| formula | space group | system | functional | result |
|---|---|---|---|---|
| Zn2NiSeO6 | R3 | - | r2SCAN+U | enthalpy of formation -1.20 eV per atom |
| Li2 O11 V4 | C2 | - | r2SCAN+D4 | enthalpy of formation -2.54 eV per atom |
| As3 Pb2 Sn2 (10$\bar{1}$7) | R$\bar{3}$m | - | r2SCAN+rVV10 | work function Φ 4.48 eV |
| Pt3 Te2 | R32 | - | Meep, on r2SCAN+rVV10 | wire-grid polarisation extinction ratio for 365 nm light 22.6 dB; WGP transmittance at 365 nm 65 % |
| Ru1 S1 Sb1 | P2$_{1}$/c | - | PBEsol, with HSE06's band energies | full-matrix-element hole mobility along the axis where it is largest 260 cm² V⁻¹ s⁻¹; p-type Seebeck coefficient magnitude predicted by that model for 10¹⁸ carriers/cm³ 450 μV K⁻¹; m*$_{DOS}$,h (HSE06 bands) 1.09 m_0; electron weighted mobility μ$_{w}$ (mobility × DOS mass^(3/2)) 58 cm² V⁻¹ s⁻¹; hole weighted mobility μ$_{w}$ (mobility × DOS mass^(3/2)) 190 cm² V⁻¹ s⁻¹; ambipolar mobility 34.2 cm² V⁻¹ s⁻¹ |
| Ba1 O6 Ta2 | Cmcm | temperature: 300 | HSE06 | c-axis κ$_{l}$ at T = 300 K obtained by solving the BTE at the HSE06 level 1.40 W/(m K) |
| Ba2 Cu2 La3 Nd1 O10 | Amm2 | - | r2SCAN+rVV10 | ρ$_{calc}$ 6.94 g/cm^3; signed distance to the hull of all other phases (positive above) 1 meV/atom |
| CuPt-ordered GaAlAs$_{2}$ | - | - | HSE06+D3 | enthalpy of formation -0.48 eV per atom |